DFT results

At the the study of a defect in DD-RSH-CAM (on r2SCAN's structures) level, V$_\text{N}$ in LiBe$_{4}$AlN$_{4}$ (P-3m1, no. 164) shows a DD-RSH-CAM energy separation between the deepest defect level and the nearer of the VBM and CBM of 1.76 eV.